## (0001) GaN capped with Al₂O₃, N atom (bonded to 1 H at 1.01 Å and 3 Ga at 1.95 to 1.97 Å; bonded to the added H; 1.2 Å into the GaN from the interface at the Ga face (0001) of GaN) at interstitial H (charge +1; 2.2 Å into the GaN from the interface at the Ga face (0001) of GaN) in a stack
HSE results
remark: one small model of the interface; the glass has partly ordered
IAO partial charge on N in the ground state: -0.79 e

## layer of SiO₂ on top of Si₃N₄, N atom (bonded to 3 Si at 1.75 to 1.90 Å; 3.2 Å from the defect's centre; 3.1 Å into the amorphous Si3N4 from the interface) at an O vacancy (charge 0; 0.3 Å into the amorphous Si3N4 from the interface) in a stack
HSE results
remark: one small model of the interface
IAO partial charge on N in the ground state: -1.07 e

## Si3N4 on the polar faces of GaN, N atom (bonded to 2 Si at 1.73 to 1.76 Å and 1 Ga at 1.98 Å; 0.0 Å from the defect's centre; 1.3 Å into the amorphous Si3N4 from the interface at the Ga face (0001) of GaN) at an N dangling bond (backed by two Si and one Ga) (charge +1; 1.3 Å into the amorphous Si3N4 from the interface at the Ga face (0001) of GaN) in a stack
HSE results
remark: one small model of the interface; includes a wider rearrangement of the stack
IAO partial charge on N in the ground state: -0.99 e

## Si4O5N2 on Si(001), N atom (bonded to 1 F at 1.43 Å and 2 Si at 1.75 Å; bonded to the added F; 4.5 Å into the amorphous Si4O5N2 from the interface) at an N dangling bond (backed by two Si) with added F (charge 0; 5.0 Å into the amorphous Si4O5N2 from the interface) in a stack
HSE results
remark: one small model of the interface
IAO partial charge on N in the ground state: -0.58 e

## Si₃N₄ on polar Al₀.₂₅Ga₀.₇₅N surfaces, N atom (bonded to 2 Si at 1.62 to 1.69 Å with an angle of 117°; 2.4 Å from the defect's centre; 3.9 Å into the amorphous Si3N4 from the interface at the N face (000-1) of Al0.25Ga0.75N) at interstitial H (charge -1; 5.4 Å into the amorphous Si3N4 from the interface at the N face (000-1) of Al0.25Ga0.75N) in a stack
HSE results
remark: one small model of the interface; includes a wider rearrangement of the stack
IAO partial charge on N in the ground state: -1.22 e

## (0001) GaN capped with Al₂SiO₅, N atom (bonded to 1 Ge at 1.80 Å and 3 Ga at 2.00 to 2.08 Å; bonded to the added Ge; 1.5 Å into the GaN from the interface at the Ga face (0001) of GaN) at a Ga dangling bond (backed by three N) with Ge in place of the Ga (charge +2; 1.3 Å into the GaN from the interface at the Ga face (0001) of GaN) in a stack
HSE results
remark: one small model of the interface
IAO partial charge on N in the ground state: -0.84 e

## 4H-SiC/SiO₂ heterostructure formed on the polar faces (model no. 4), added N atom (bonded to 2 H at 1.01 Å and 1 C at 1.43 Å; 0.6 Å into the amorphous SiO2 from the interface at the Si face (0001) of 4H-SiC) at a regular C-C bond with added NH (charge 0; 0.1 Å into the 4H-SiC from the interface at the Si face (0001) of 4H-SiC) in a stack
HSE results
remark: one small model of the interface; a bond of the stack has broken; the named bond stays whole, and another breaks
IAO partial charge on N in the ground state: -0.62 e